Simulation summary

Compound	Case	Theory	Remark	E_seg (best site, relative to the matching site in bulk CuAl2, negative if bound) [eV]
Mo substituting for Al at the (211) twin boundary in θ-CuAl2	1.36 solute atoms per nm²	r²SCAN	not checked against measurements; may include another fault beside the boundary	-0.88